Calculated properties

BN in F-43m, vacancy of B next to interstitial H, charge 0, spin 1, about C3v symmetry, nucleus: B with 4 N at 1.53 to 1.58 Å, 1.53 Å from the atom with the most spin, mean of 6 alike by PBEsol on HSE06 geometries => ¹¹B isotropic HFCC -4.96 MHz, dipolar hyperfine coupling T of ¹¹B (A∥ = a<sub>iso</sub> + 2T) 1.23 MHz, C<sub>Q</sub>(¹¹B) -0.39 MHz, Voronoi atomic spin population ρ 0.003 electrons